Computed values

Mn_5 cluster on the clean TiC(100) surface, lowest heaped or upright form by r²SCAN+rVV10 → shortest intracluster Mn–Mn distance 2.59 Å, nearest-neighbor distance to a surface C atom 1.95 Å, net atomic charge summed over the cluster, Bader method 1.17 e, cluster-projected net spin moment, Hirshfeld scheme 5.0 μ_B, cluster adhesion energy referenced to the unrelaxed gas-phase cluster in its supported shape (positive means bound) 8.60 eV
a 4-atom Mn cluster on bare NiAl(110), lowest flat-lying form by r²SCAN+rVV10 → shortest intracluster Mn–Mn distance 2.60 Å, nearest-neighbor distance to a surface Ni atom 2.33 Å, net atomic charge summed over the cluster, Bader method 1.07 e, cluster-projected net spin moment, Hirshfeld scheme 9.2 μ_B, cluster adhesion energy referenced to the unrelaxed gas-phase cluster in its supported shape (positive means bound) 8.92 eV
a 3-atom Mn cluster on Ag(111), lowest heaped or upright form by r²SCAN+rVV10 → shortest intracluster Mn–Mn distance 2.66 Å, nearest-neighbor distance to a surface Ag atom 2.68 Å, net atomic charge summed over the cluster, Bader method 0.99 e, cluster-projected net spin moment, Hirshfeld scheme 4.8 μ_B, cluster adhesion energy referenced to the unrelaxed gas-phase cluster in its supported shape (positive means bound) 3.95 eV
2-atom manganese cluster supported on bare β-Mo<sub>2</sub>N(001), lowest flat-lying form by GGA-PBEsol → shortest intracluster Mn–Mn distance 2.67 Å, nearest-neighbor distance to a surface N atom 1.92 Å, net atomic charge summed over the cluster, Bader method 0.41 e, cluster-projected net spin moment, Hirshfeld scheme 7.8 μ_B, cluster adhesion energy referenced to the unrelaxed gas-phase cluster in its supported shape (positive means bound) 5.77 eV
Mn_6/β-Si<sub>3</sub>N<sub>4</sub>(10-10), NH<sub>2</sub> density 4.5 nm⁻², NH density 4.5 nm⁻², lowest flat-lying form by r²SCAN+rVV10 (remark: the flat form isn't level) → shortest intracluster Mn–Mn distance 2.54 Å, nearest-neighbor distance to a surface N atom 2.15 Å, net atomic charge summed over the cluster, Bader method 0.23 e, cluster-projected net spin moment, Hirshfeld scheme 0.2 μ_B, cluster adhesion energy referenced to the unrelaxed gas-phase cluster in its supported shape (positive means bound) 2.72 eV